We ran r2SCAN+rVV10 with HSE06 band edges on a monoclinic zinc metasilicate (110)/trigonal hafnium disulfide (0001) junction and found that its valence offset (film less substrate) is -2.28 eV and its conduction offset (film less substrate) is 1.43 eV.
We ran r2SCAN+rVV10 on the cubic titanium carbide (100)/cubic indium oxide (100) interface and found that its shortest distance across is 1.36 Å.